Within r2SCAN+rVV10, GeTe2 in Fdd2 is found to have a shear modulus of 9.8 GPa, a Young's modulus of 24.8 GPa, a Poisson ratio of 0.27, a density of 4.97 g/cm³, a hydrostatic bulk modulus of 17.7 GPa and a universal anisotropy index of 0.57.

Within r2SCAN meta-GGA, Nb14MoPt in P4/mmm is found to have a shear modulus of 58.8 GPa, a Young's modulus of 160 GPa, a Poisson ratio of 0.36, a density of 9.41 g/cm³, a hydrostatic bulk modulus of 191 GPa and a universal anisotropy index of 0.37.

Within r2SCAN meta-GGA, Zr3NiSi3 in C2/m is found to have a shear modulus of 96.5 GPa, a Young's modulus of 241 GPa, a Poisson ratio of 0.25, a density of 6.00 g/cm³, a hydrostatic bulk modulus of 159 GPa and a universal anisotropy index of 0.19.

C7H13Cl3HgN2 in Cc was studied in r2SCAN+rVV10, where its shear modulus equals 4.5 GPa, its Young's modulus equals 12.0 GPa, its Poisson ratio equals 0.32, its density equals 2.37 g/cm³, its hydrostatic bulk modulus equals 10.7 GPa and its universal anisotropy index equals 0.60.

Y4AuC2S in P-6m2 was studied in r2SCAN meta-GGA, where its shear modulus equals 53.9 GPa, its Young's modulus equals 138 GPa, its Poisson ratio equals 0.28, its density equals 6.37 g/cm³, its hydrostatic bulk modulus equals 102 GPa and its universal anisotropy index equals 0.08.

SrYAgSe3 in P21/m was studied in r2SCAN+rVV10, where its shear modulus equals 26.7 GPa, its Young's modulus equals 67.9 GPa, its Poisson ratio equals 0.27, its density equals 5.56 g/cm³, its hydrostatic bulk modulus equals 48.7 GPa and its universal anisotropy index equals 0.66.

Within r2SCAN+rVV10, RhBi2 in P-1 is found to have a shear modulus of 19.9 GPa, a Young's modulus of 52.4 GPa, a Poisson ratio of 0.32, a density of 11.3 g/cm³, a hydrostatic bulk modulus of 43.4 GPa and a universal anisotropy index of 4.4. Measurements on RhBi2 (arsenopyrite, P21/c) find a density of 11.79 g/cm³ (298 K).

Ca2Mn3CuGe4 in P-4m2 was studied in r2SCAN meta-GGA, where its shear modulus equals 48.2 GPa, its Young's modulus equals 118 GPa, its Poisson ratio equals 0.23, its density equals 5.37 g/cm³, its hydrostatic bulk modulus equals 71.8 GPa and its universal anisotropy index equals 0.13.